First-principles data

Compound, Space group, System, Theory, Remark, Result
wurtzite ZnO, -, "substitutional B impurity at the O site, orientationally averaged, +3 charge state, B displaced on relaxation into an interstitial–vacancy-like pair, without phonon–carrier scattering", HSE06 (partly with r²SCAN force constants) + T-matrix and Boltzmann transport, "the same calculation in r2SCAN missed its lab check on dopants that give free carriers; the defect's scattering is probably a little low; from a small supercell, whose images affect the defect strongly; the force constants are rough", lattice contribution to the thermal conductivity at room temperature with 1 × 10¹⁷ defects per cm³ 53.9 W/mK; lattice thermal conductivity (LTC) with 1 × 10^18 defects/cm^3 at room temperature 51.9 W/mK; lattice thermal conductivity at room temperature for a defect concentration of 1 × 10¹⁹ cm⁻³ 41.3 W/mK; lattice heat conductivity for 1 × 10²⁰ defects per cubic centimetre at room temperature 20.1 W/mK; lattice thermal conductivity at room temperature for a defect concentration of 1 × 10²¹ cm⁻³ 6.73 W/mK
monoclinic HfO2, "P2_1/c, No. 14", "substitutional As impurity at the O site, 3-fold O site, q = +1, relaxed to an off-site As_i–V_O-like geometry, no phonon–carrier scattering, defect density 1e20 cm⁻³, isotropic average", HSE06 (partly with r²SCAN force constants) + T-matrix and Boltzmann transport, the same calculation in r2SCAN missed its lab check on dopants that give free carriers; the defect's scattering is probably a little low; the host's anharmonic force constants fit less well than usual, phonon thermal conductivity at room temperature with defect-induced force-constant changes but no mass difference 9.65 W/mK
"Hf0.75Zr0.25O2:Ga (Pca2₁, 6.25% cation-site substitution, 1.56% of O sites vacant for charge balance)", -, "stress-free, one Hf23Zr7Ga2O63 SQS, homogeneous ferroelectric reversal, oxygen shifting across the cation planes via the Pbcm phase", HSE06 on r²SCAN+rVV10 geometries, -, theoretical energy gap (at the transition state) 4.9 eV
amorphous In-Zn oxide (In:Zn = 2:1), -, "O atom (bonded to 2 In and 2 Zn; 3.14 Å from the defect) at an O vacancy holding one H (charge +1; as H on metal; the missing O was bonded to 2 In and 2 Zn; nearest metals Zn at 2.2 Å, Zn at 2.3 Å, In at 2.3 Å, In at 2.6 Å and In at 3.0 Å)", HSE06 on r²SCAN geometries, such values missed their lab check; a learned potential made the glass, electric quadrupole coupling constant C_Q of the O-17 nucleus 1.43 MHz
clean (110) face of AlSb, -, "reaction AsH2C(CH3)3(g) → AsHC(CH3)3* + H* (dissociative adsorption; AsHC(CH3)3 goes to the Al atom and H to the Sb atom) at two bonded surface atoms (bare Al and bare Sb), 1.61 nm² simulation cell", RPBE//r²SCAN+rVV10, not checked against measurements, ΔE_ads before reaction (negative if bound) -0.28 eV; reaction energy relative to the separated reactants 0.23 eV
cubic InP, "F-43m, No. 216", "substitutional K impurity at the In site, 1E20 defects/cm3 of charge -2, K relaxes away from the ideal site, phonon scattering by carriers not included", HSE06 (partly with r²SCAN force constants) + T-matrix and Boltzmann transport, the same calculation in r2SCAN missed its lab check on dopants that give free carriers; the defect's scattering is probably a little low, relative decrease in lattice thermal conductivity κ_L at room temperature 75 %; additional thermal resistivity at room temperature 41 m K/kW
O migration toward the Co/Si-terminated (100) face of CoSi from just beneath it, -, "8 O adatoms per cell (10.3 nm⁻²), the most weakly bound one resurfacing from its preferred site at most 2.15 Å deep to its preferred surface site while the rest remain adsorbed", r²SCAN+rVV10 + harmonic transition-state theory on rescaled rev-vdW-DF2 geometries and vibrations, not checked against measurements; the slab may have a lower magnetic state; the highest saddle may be that of a move along the surface; the saddle leads to a state with another adatom moved, decimal logarithm of the rate constant k in reciprocal seconds at 200 °C 9.7; decimal logarithm of the rate constant k in reciprocal seconds at 300 °C 10.4; decimal logarithm of the rate constant k in reciprocal seconds at 400 °C 10.8
gas-phase protolysis MoCp2Cl2 + N2H4 → Mo(NH2NH)Cp2Cl + HCl, -, -, PBE0-D3(BJ)//ωB97X-D3(BJ), the same calculation in ωB97M-V missed its lab check on activation energies, "TS enthalpy at 298 K relative to separated reactants (singlet pathway, step 1 of 2) 95.2 kJ mol⁻¹"
diamond cubic Si, -, "substitutional Sn impurity paired with a substitutional Au impurity, total magnetization (μB): 1 for q = 0, 0 for q = -1", r²SCAN, such energies were too low in their lab check, "photon energy of vertical emission on electron capture at charge 0, if radiative 0.08 eV; E_abs for electron photoemission to the conduction band from q = -1 (vertical) 0.28 eV; vertical emission energy for radiative capture of a hole by the defect in charge state -1 0.49 eV; vertical excitation energy from the VBM to the defect level, initial charge state 0 0.69 eV"
Ni2Si, "Pnma, No. 62", "substitutional Ca impurity at the Ni site, lowest-energy inequivalent site", PBEsol on r²SCAN geometries, not checked against measurements, heat of solution of calcium (references: bulk Ca and bulk Ni) 2.75 eV
aqueous cleavage of the Si-O bond of SiH(SiH3)2-OH (a cluster model of silicon) by F⁻, -, "3 additional explicit water molecules, 1 M etchant, associative mechanism", DLPNO-CCSD(T)/CBS//B3LYP-D4 plus ωB97M-V/SMD solvation, "this method missed its lab check; the change with temperature is unreliable; rough, as its top isn't a saddle", log10 of the per-bond transition state theory rate in s⁻¹ at 80 °C in 1 M etchant -2.8
BF3 on clean hexagonal La2O3(0001), -, "not dissociated, surface concentration 0.83E14 cm-2", RPBE-D3//r²SCAN+rVV10, not checked against measurements, adsorption energy E_ads (negative = exothermic) -1.92 eV
Ir, "Fm-3m, No. 225", "randomly distributed substitutional F on Ir sites, 12.0 defects per 100 lattice sites", GGA-PBEsol, the lattice partly rebuilt itself on relaxing, theoretical density 20.3 g/cm^3; volumetric strain with respect to the ideal crystal with an equal number of sites (error bar of at least 0.5 percentage points) -0.6 %
the gas-phase ligand exchange SiH(CH3)2(N(CH3)2) + BH3 → SiH2(CH3)(N(CH3)2) + BH2CH3, -, -, transition-state theory with Eckart tunneling on PBE0-D3(BJ)//ωB97X-D3(BJ), not checked against measurements; the pair may be trapped as a complex, "log10 rate constant (cm3 molecule-1 s-1, 100 °C, high-P limit) -17.6; log10 rate constant (cm3 molecule-1 s-1, 200 °C, high-P limit) -16.9; log10 rate constant (cm3 molecule-1 s-1, 300 °C, high-P limit) -16.4; log10 rate constant (cm3 molecule-1 s-1, 400 °C, high-P limit) -16.1"
Ru2Al3, "I4/mmm, No. 139", "vacancy-mediated migration of Pt, starting from Pt_Al + V_Al, lowest-energy pair with Pt moved to the Ru site", PBEsol on r²SCAN geometries, not checked against measurements; the host rearranges differently round the pair and the lone vacancy, impurity–vacancy binding energy (positive if attractive) 0.73 eV
InN (P63mc) with S on 2.78% of the N sites (8.9×10²⁰ cm⁻³), -, "periodic array of neutral dopants, at the undoped r2SCAN lattice, no spin-orbit coupling", HSE06 on r²SCAN geometries, not checked against measurements, Ω_cell × rms electron–dopant matrix element M_kk′ for k and k′ 0.55 Å⁻¹ apart at 1.44 eV from the band edge 35 eV Å³
the reaction CH3CH2I* → CH3CHI* + H* on Ru(0001) precovered with 1.9 chd per nm², -, "1.59 nm² cell, chd: 1,3-cyclohexadiene", RPBE//rev-vdW-DF2, not checked against measurements; an adsorbed state may be short-lived, ΔE_rxn (species adsorbed separately) 1.66 eV
the gas-phase ligand exchange SiH(CH3)3 + SiCl(CH3)3 → SiHCl(CH3)2 + Si(CH3)4, -, -, PW6B95-D3(BJ)//ωB97X-D3(BJ), not checked against measurements, "TS enthalpy at 298 K relative to separated reactants (singlet pathway, step 2 of 2) 213.9 kJ mol⁻¹"
Si-H bond cleavage in Si(SiH3)3-H (Si cluster model) by aqueous HF, -, "no further explicit waters, etchant at 1 mol/L, direct path with no adduct", PBE0-D3(BJ)/SMD//B3LYP-D4, this method missed its lab check, activation free energy at 25 °C (largest rise from the reactants or any earlier minimum) 174.8 kJ mol⁻¹; log10 of the per-bond transition state theory rate in s⁻¹ at 25 °C in 1 M etchant -17.8
amorphous oxide with a metal composition of In:Ga:Zn = 2:1:3, -, "H atom (neighbours Zn at 1.69 Å (which has 3 O), In at 1.96 Å (5 O); nearest O at 2.78 and 2.80 Å) at an O vacancy holding one H (charge +1; as H on metal; the missing O was bonded to 1 In, 1 Ga and 1 Zn; nearest metals Zn at 1.9 Å, In at 2.2 Å, In at 3.0 Å, Zn at 3.1 Å and Zn at 3.1 Å)", r²SCAN, "such values missed their lab check, which had only other elements; a learned potential made the glass; includes a lasting rearrangement of the glass; the sign means little, as η is near 1", C_Q (e²qQ/h) of ²H 0.033 MHz; EFG asymmetry parameter η 0.98
otherwise clean Si0.75Ge0.25(001)-2×1, -, "band of the Si-Cl stretch of Cl bonded to Si (one mode per cell) at the reacting site before the step Cl* + H* → HCl(g) (at the two atoms of one dimer (Si-Cl and Si-H)), slab model with a cell area of 2.4 nm²", rev-vdW-DF2, -, mean internuclear distance r of the bonds taking part in the stretch 2.100 Å
unfunctionalized RuAl(110), -, "ordered monolayer of the carboxylic acid C12H24O2 (R-COOH → RCOO* + ½ H2, R = undecyl)", r²SCAN+rVV10 on rev-vdW-DF2 geometries, this kind of calculation missed its lab check; r2SCAN+rVV10's magnetism here may be an artefact, "energetically most favorable coverage on a per-molecule basis (out of 3.19, 3.99 and 5.32) 5.32 molecules/nm²"
CH2 on the (111) surface of rhodium precovered with 3.0 CH2CHCH2 species per nm², -, periodic surface cell of 1.01 square nanometres, rev-vdW-DF2, -, total net Bader charge summed over the adsorbate atoms -0.32 e; Δφ on adsorption -0.05 eV; harmonic ν_max of the adsorbate 2919 cm⁻¹
amorphous TeO2, -, "reaction Te-O + NH3 → Te-NH2 + H-O of one molecule with one Te-O bond, at one 2.12 Å bond picked for a low product, with the attacked Te bonded to 4 O, and the leaving O to 2 Te at an angle of 141° to the bond, before the molecule comes", r²SCAN+rVV10, a learned potential made the glass, Bader atomic charge Q of the attacked tellurium centre 2.43 e; AIM charge on the departing oxygen atom -1.16 e